Crystal, Case, Method, Remark, Equilibrium trap charge state with the Fermi level at Ev of GaN [e], Lowest-energy charge state with the Fermi level at the GaN CBM [e]
O on N's site with added H near the interface of Si3N4 on the polar faces of GaN, "1.4 Å into the GaN from interface 1, the Ga face, (0001), of GaN against Si3N4", TASK, one site in one model; shallow levels aren't counted; its depth differs with its charge, 2, 0.00